DFT results

At the r2SCAN+rVV10 level, the band of the umbrella of CH3 bonded to N (2 modes per cell) at the reacting site after the step O-H* + SiMe3(NMe2) → O-SiMe2(NMe2)* + CH4 on amorphous SiO2 with 4.1 OH per nm² (1.5 nm² cell) (remark: such values missed their lab check in r2SCAN+rVV10; one small patch, and a learned potential made the glass; noisy force constants; the product may have lower forms) shows a harmonic wavenumber (intensity-weighted mean) of 1449 cm-1 and a harmonic wavenumber with D in place of H of 1093 cm-1.
According to detailed balance with unit sticking on optB88-vdW//rev-vdW-DF2, adsorbed Si₂H₆ on Ni–Si-terminated NiSi(010) (lattice constants ordered b < a < c) (remark: the same calculation in rev-vdW-DF2 missed its lab check on binding energies) has a log10 of the desorption rate constant in s⁻¹ (200 °C) of 7.5, a log10 of the desorption rate constant in s⁻¹ (300 °C) of 9.0 and a log10 of the desorption rate constant in s⁻¹ (400 °C) of 10.1.